Simulation summary

We ran transition-state theory on HSE06-D3(BJ)//r2SCAN+rVV10 on the etch step (*O)2SiF2 + Cl(g) → (*O)SiClF2 + *O• (Cl• breaking the Si-O back bond, from the Si side; once the site has reacted with 1 HF) on amorphous SiO2 with 4.1×10¹⁴ F atoms/cm² (initial first coordination shell of one Si: F at 1.56, 1.57 Å and O at 1.60, 1.60 Å, in-plane cell area 1.45 nm²) (remark: this method missed its lab check on barriers; one patch of a glass that a learned potential made; one site of one small amorphous model; semilocal DFT tends to lower or remove radicals' barriers; the surface is metastable, as it has a lower form; without the halogen atom's spin-orbit coupling) and found that its log10 of the rate of passing over the activation barrier in s⁻¹ per available site, gas reactant at 1 Torr, 25 °C is -15.0, its log10 of the rate of passing over the activation barrier in s⁻¹ per available site, gas reactant at 1 Torr, 250 °C is -7.0 and its log10 of the rate of passing over the activation barrier in s⁻¹ per available site, gas reactant at 1 Torr, 600 °C is -2.7. When the reaction Si-H* + HfCl4 → Si-HfCl3* + HCl (ligand exchange on a hydrogen-ended surface) on Si(110) saturated with one H on every outermost Si atom (slab model with a 1.25 nm² lateral cell) is calculated with transition-state theory on r2SCAN+rVV10 (remark: not checked against measurements), the log10 of the gas-surface reaction rate in s⁻¹ per free site at a reactant gas pressure of 1 Torr and 100 °C is -22.4, the log10 of the gas-surface reaction rate in s⁻¹ per free site at a reactant gas pressure of 1 Torr and 200 °C is -17.3, the log10 of the gas-surface reaction rate in s⁻¹ per free site at a reactant gas pressure of 1 Torr and 300 °C is -13.9, the log10 of the gas-surface reaction rate in s⁻¹ per free site at a reactant gas pressure of 1 Torr and 400 °C is -11.5, the base-10 logarithm of the rate constant (s⁻¹) at 100 °C, with the adsorbed state as the initial state is -15.1 and the base-10 logarithm of the rate constant (s⁻¹) at 200 °C, with the adsorbed state as the initial state is -9.1.